DFT results

With r2SCAN+rVV10, we obtain for C16H14N8S2 [P2_1/c] an E(VB) − E(VB−1) of 0.00 eV.

With r2SCAN, we obtain for Tl2Pt5S6 [P21/c] a Pugh's ratio B/G of 3.10, a longitudinal speed of sound of 3.29 km/s, a transverse speed of sound of 1.56 km/s, a Debye-averaged speed of sound of 1.76 km/s, a Debye temperature (ΘD) of 190 K and a theoretical minimum κL of 0.47 W/(m·K).

Calculations on ScFe3Ge2 [P6/mmm] with r2SCAN yield a mean atomic volume of 14.5 Å3/atom.

With HSE06, we obtain for apatite-type Sr5(PO4)3Br a calculated minimum direct band gap of 6.71 eV and a calculated electronic band gap Eg with SOC included of 6.69 eV.

With r2SCAN+rVV10, we obtain for Bi3MnSe6 [R3] a modulus of rigidity of 11.1 GPa, a Young's modulus of elasticity of 31.1 GPa, a Poisson's ratio of 0.40, a density of 6.87 g/cm3, an incompressibility K of 53.9 GPa and a universal anisotropy index (5G_V/GR + KV/KR − 6) of 0.76.

With r2SCAN, we obtain for RbAgF4 [I4/mcm] a shortest Ag–F distance of 1.92 Å and a shortest Rb–F distance of 2.83 Å.

With r2SCAN+rVV10, we obtain for CaZnBi2 [I4/mmm] a B0 of 42 GPa.

Calculations on InGaZrBr6 [P-31c] with r2SCAN+rVV10 yield a conduction-band effective mass of 3.00 mₑ.